Calculated properties

According to r2SCAN, Nb$_{2}$W$_{3}$ in I4/mmm, tetragonal has a plasma energy of 7.06 eV, a root-mean-square Fermi velocity of 8.19 ×10⁵ m/s, a product of electrical resistivity ρ and carrier mean free path λ of 8.54 ×10⁻¹⁶ Ω m², a ħω_p,min of 6.31 eV, a plasma frequency along the direction where it is highest of 7.40 eV and a ρλ product along the best axis of 7.73 ×10⁻¹⁶ Ω m². According to r2SCAN, Ti$_{2}$MnCo in P4/mmm, tetragonal has a plasma energy of 3.28 eV, a root-mean-square Fermi velocity of 4.34 ×10⁵ m/s, a product of electrical resistivity ρ and carrier mean free path λ of 21.6 ×10⁻¹⁶ Ω m², a ħω_p,min of 3.03 eV, a plasma frequency along the direction where it is highest of 3.40 eV and a ρλ product along the best axis of 20.0 ×10⁻¹⁶ Ω m². According to r2SCAN, La2ZnSn in Fm-3m has a plasma energy of 3.58 eV, a root-mean-square Fermi velocity of 4.82 ×10⁵ m/s and a product of electrical resistivity ρ and carrier mean free path λ of 21.6 ×10⁻¹⁶ Ω m². At the r2SCAN+rVV10 level, Sn2Te2Se in R-3m shows a plasma energy of 3.42 eV, a root-mean-square Fermi velocity of 5.67 ×10⁵ m/s, a product of electrical resistivity ρ and carrier mean free path λ of 25.3 ×10⁻¹⁶ Ω m², a ħω_p,min of 3.12 eV, a plasma frequency along the direction where it is highest of 3.57 eV and a ρλ product along the best axis of 24.4 ×10⁻¹⁶ Ω m². At the r2SCAN level, V4W5Cr in P4/mmm shows a plasma energy of 6.72 eV, a root-mean-square Fermi velocity of 6.67 ×10⁵ m/s, a product of electrical resistivity ρ and carrier mean free path λ of 8.10 ×10⁻¹⁶ Ω m², a ħω_p,min of 6.01 eV, a plasma frequency along the direction where it is highest of 7.05 eV and a ρλ product along the best axis of 7.26 ×10⁻¹⁶ Ω m². According to r2SCAN, Ni2Pt2Cu in Immm has a plasma energy of 5.11 eV, a root-mean-square Fermi velocity of 3.99 ×10⁵ m/s, a product of electrical resistivity ρ and carrier mean free path λ of 10.1 ×10⁻¹⁶ Ω m², a ħω_p,min of 4.48 eV, a plasma frequency along the direction where it is highest of 5.78 eV and a ρλ product along the best axis of 8.19 ×10⁻¹⁶ Ω m². According to r2SCAN, LaPt4Al in Cmmm has a plasma energy of 4.32 eV, a root-mean-square Fermi velocity of 6.62 ×10⁵ m/s, a product of electrical resistivity ρ and carrier mean free path λ of 18.7 ×10⁻¹⁶ Ω m², a ħω_p,min of 4.15 eV, a plasma frequency along the direction where it is highest of 4.54 eV and a ρλ product along the best axis of 16.9 ×10⁻¹⁶ Ω m². According to r2SCAN, ScZr$_{2}$Al in Cmcm, orthorhombic has a plasma energy of 2.65 eV, a root-mean-square Fermi velocity of 2.43 ×10⁵ m/s, a product of electrical resistivity ρ and carrier mean free path λ of 18.8 ×10⁻¹⁶ Ω m², a ħω_p,min of 2.21 eV, a plasma frequency along the direction where it is highest of 2.89 eV and a ρλ product along the best axis of 16.5 ×10⁻¹⁶ Ω m². At the r2SCAN level, WRh$_{5}$Pt$_{6}$ in Immm, orthorhombic shows a plasma energy of 4.32 eV, a root-mean-square Fermi velocity of 2.99 ×10⁵ m/s, a product of electrical resistivity ρ and carrier mean free path λ of 8.79 ×10⁻¹⁶ Ω m², a ħω_p,min of 3.95 eV, a plasma frequency along the direction where it is highest of 4.81 eV and a ρλ product along the best axis of 7.19 ×10⁻¹⁶ Ω m². At the r2SCAN level, Zr4Co3Ir in Pmmm shows a plasma energy of 4.26 eV, a root-mean-square Fermi velocity of 4.49 ×10⁵ m/s, a product of electrical resistivity ρ and carrier mean free path λ of 13.0 ×10⁻¹⁶ Ω m², a ħω_p,min of 3.67 eV, a plasma frequency along the direction where it is highest of 4.79 eV and a ρλ product along the best axis of 9.95 ×10⁻¹⁶ Ω m². At the r2SCAN level, BaPdZnSn$_{2}$ in I-4m2, tetragonal shows a plasma energy of 4.80 eV, a root-mean-square Fermi velocity of 7.77 ×10⁵ m/s, a product of electrical resistivity ρ and carrier mean free path λ of 16.9 ×10⁻¹⁶ Ω m², a ħω_p,min of 4.64 eV, a plasma frequency along the direction where it is highest of 5.10 eV and a ρλ product along the best axis of 16.8 ×10⁻¹⁶ Ω m². According to r2SCAN, Ca$_{2}$Au$_{4}$ZnGa$_{3}$ in P-4m2, tetragonal has a plasma energy of 5.49 eV, a root-mean-square Fermi velocity of 7.31 ×10⁵ m/s, a product of electrical resistivity ρ and carrier mean free path λ of 12.6 ×10⁻¹⁶ Ω m², a ħω_p,min of 4.06 eV, a plasma frequency along the direction where it is highest of 6.09 eV and a ρλ product along the best axis of 10.1 ×10⁻¹⁶ Ω m². According to r2SCAN, GdMn4Al8 in I4/mmm has a plasma energy of 3.70 eV, a root-mean-square Fermi velocity of 4.31 ×10⁵ m/s, a product of electrical resistivity ρ and carrier mean free path λ of 18.2 ×10⁻¹⁶ Ω m², a ħω_p,min of 3.51 eV, a plasma frequency along the direction where it is highest of 3.79 eV and a ρλ product along the best axis of 18.1 ×10⁻¹⁶ Ω m². At the r2SCAN level, Nb2RhPt in I4/mmm shows a plasma energy of 7.10 eV, a root-mean-square Fermi velocity of 6.49 ×10⁵ m/s, a product of electrical resistivity ρ and carrier mean free path λ of 6.82 ×10⁻¹⁶ Ω m², a ħω_p,min of 6.97 eV, a plasma frequency along the direction where it is highest of 7.36 eV and a ρλ product along the best axis of 6.70 ×10⁻¹⁶ Ω m². According to r2SCAN, Ti$_{3}$CS in Cmcm, orthorhombic has a plasma energy of 2.90 eV, a root-mean-square Fermi velocity of 3.02 ×10⁵ m/s, a product of electrical resistivity ρ and carrier mean free path λ of 19.1 ×10⁻¹⁶ Ω m², a ħω_p,min of 2.32 eV, a plasma frequency along the direction where it is highest of 3.29 eV and a ρλ product along the best axis of 14.5 ×10⁻¹⁶ Ω m². According to r2SCAN, VMoIrPt in Pmmm, orthorhombic has a plasma energy of 6.10 eV, a root-mean-square Fermi velocity of 6.31 ×10⁵ m/s, a product of electrical resistivity ρ and carrier mean free path λ of 8.80 ×10⁻¹⁶ Ω m², a ħω_p,min of 6.09 eV, a plasma frequency along the direction where it is highest of 6.11 eV and a ρλ product along the best axis of 8.54 ×10⁻¹⁶ Ω m². According to r2SCAN, SrCaIrO6 in P-31c has a plasma energy of 0.89 eV, a root-mean-square Fermi velocity of 0.98 ×10⁵ m/s, a product of electrical resistivity ρ and carrier mean free path λ of 66.2 ×10⁻¹⁶ Ω m² and a spin polarization of the current of 99 %. At the r2SCAN level, Y$_{4}$GaAl$_{12}$ in Im-3m, cubic shows a plasma energy of 4.12 eV, a root-mean-square Fermi velocity of 5.51 ×10⁵ m/s and a product of electrical resistivity ρ and carrier mean free path λ of 17.9 ×10⁻¹⁶ Ω m². According to r2SCAN, EuY$_{3}$S$_{6}$ in P2$_{1}$/m, monoclinic has a plasma energy of 0.76 eV, a root-mean-square Fermi velocity of 0.90 ×10⁵ m/s, a product of electrical resistivity ρ and carrier mean free path λ of 106 ×10⁻¹⁶ Ω m², a ħω_p,min of 0.60 eV, a plasma frequency along the direction where it is highest of 0.84 eV and a ρλ product along the best axis of 69.1 ×10⁻¹⁶ Ω m². At the r2SCAN+U level, SrCaFeSnO$_{6}$ in F-43m, cubic shows a plasma energy of 2.04 eV, a root-mean-square Fermi velocity of 3.65 ×10⁵ m/s, a product of electrical resistivity ρ and carrier mean free path λ of 48.2 ×10⁻¹⁶ Ω m² and a spin polarization of the current of 100 %. At the r2SCAN+rVV10 level, ZrNbTe$_{4}$ in C2/m, monoclinic shows a plasma energy of 3.36 eV, a root-mean-square Fermi velocity of 4.84 ×10⁵ m/s, a product of electrical resistivity ρ and carrier mean free path λ of 22.1 ×10⁻¹⁶ Ω m², a ħω_p,min of 1.55 eV, a plasma frequency along the direction where it is highest of 4.05 eV and a ρλ product along the best axis of 15.7 ×10⁻¹⁶ Ω m². At the r2SCAN level, AuSn in Fm-3m shows a plasma energy of 10.09 eV, a root-mean-square Fermi velocity of 14.4 ×10⁵ m/s and a product of electrical resistivity ρ and carrier mean free path λ of 7.17 ×10⁻¹⁶ Ω m². At the r2SCAN level, WMo in Cmmm shows a plasma energy of 7.88 eV, a root-mean-square Fermi velocity of 9.07 ×10⁵ m/s, a product of electrical resistivity ρ and carrier mean free path λ of 7.55 ×10⁻¹⁶ Ω m², a ħω_p,min of 7.83 eV, a plasma frequency along the direction where it is highest of 7.94 eV and a ρλ product along the best axis of 7.47 ×10⁻¹⁶ Ω m². At the r2SCAN level, Ca$_{2}$PdGa$_{3}$Al$_{4}$ in P-4m2, tetragonal shows a plasma energy of 4.40 eV, a root-mean-square Fermi velocity of 7.27 ×10⁵ m/s, a product of electrical resistivity ρ and carrier mean free path λ of 19.6 ×10⁻¹⁶ Ω m², a ħω_p,min of 2.70 eV, a plasma frequency along the direction where it is highest of 5.04 eV and a ρλ product along the best axis of 15.5 ×10⁻¹⁶ Ω m². According to r2SCAN, YScAl in Cmcm, orthorhombic has a plasma energy of 3.27 eV, a root-mean-square Fermi velocity of 3.54 ×10⁵ m/s, a product of electrical resistivity ρ and carrier mean free path λ of 16.8 ×10⁻¹⁶ Ω m², a ħω_p,min of 2.20 eV, a plasma frequency along the direction where it is highest of 3.94 eV and a ρλ product along the best axis of 11.7 ×10⁻¹⁶ Ω m². At the r2SCAN level, VAu7 in Fm-3m shows a plasma energy of 4.97 eV, a root-mean-square Fermi velocity of 6.49 ×10⁵ m/s, a product of electrical resistivity ρ and carrier mean free path λ of 16.3 ×10⁻¹⁶ Ω m² and a spin polarization of the current of -72 %. At the r2SCAN level, SrPd$_{4}$Zn$_{8}$ in I4/mmm, tetragonal shows a plasma energy of 5.93 eV, a root-mean-square Fermi velocity of 7.65 ×10⁵ m/s, a product of electrical resistivity ρ and carrier mean free path λ of 11.4 ×10⁻¹⁶ Ω m², a ħω_p,min of 4.09 eV, a plasma frequency along the direction where it is highest of 6.67 eV and a ρλ product along the best axis of 9.20 ×10⁻¹⁶ Ω m². At the r2SCAN level, NbCrB$_{2}$ in Amm2, orthorhombic shows a plasma energy of 4.50 eV, a root-mean-square Fermi velocity of 3.85 ×10⁵ m/s, a product of electrical resistivity ρ and carrier mean free path λ of 10.5 ×10⁻¹⁶ Ω m², a ħω_p,min of 4.02 eV, a plasma frequency along the direction where it is highest of 4.79 eV and a ρλ product along the best axis of 8.78 ×10⁻¹⁶ Ω m². At the r2SCAN level, MgPdAu$_{2}$ in I-4m2, tetragonal shows a plasma energy of 6.70 eV, a root-mean-square Fermi velocity of 11.0 ×10⁵ m/s, a product of electrical resistivity ρ and carrier mean free path λ of 12.2 ×10⁻¹⁶ Ω m², a ħω_p,min of 5.79 eV, a plasma frequency along the direction where it is highest of 8.23 eV and a ρλ product along the best axis of 8.09 ×10⁻¹⁶ Ω m². According to r2SCAN+rVV10, InGe$_{6}$Se$_{8}$ in R-3, rhombohedral has a plasma energy of 1.36 eV, a root-mean-square Fermi velocity of 2.23 ×10⁵ m/s, a product of electrical resistivity ρ and carrier mean free path λ of 62.2 ×10⁻¹⁶ Ω m², a ħω_p,min of 1.09 eV, a plasma frequency along the direction where it is highest of 1.79 eV and a ρλ product along the best axis of 39.1 ×10⁻¹⁶ Ω m². According to r2SCAN, Mn3Co in Cmcm has a plasma energy of 2.96 eV, a root-mean-square Fermi velocity of 3.10 ×10⁵ m/s, a product of electrical resistivity ρ and carrier mean free path λ of 19.4 ×10⁻¹⁶ Ω m², a ħω_p,min of 2.36 eV, a plasma frequency along the direction where it is highest of 3.76 eV and a ρλ product along the best axis of 12.5 ×10⁻¹⁶ Ω m². At the r2SCAN level, Mg$_{3}$CuAg$_{2}$ in P4/mmm, tetragonal shows a plasma energy of 8.18 eV, a root-mean-square Fermi velocity of 12.6 ×10⁵ m/s, a product of electrical resistivity ρ and carrier mean free path λ of 9.59 ×10⁻¹⁶ Ω m², a ħω_p,min of 8.14 eV, a plasma frequency along the direction where it is highest of 8.20 eV and a ρλ product along the best axis of 9.32 ×10⁻¹⁶ Ω m².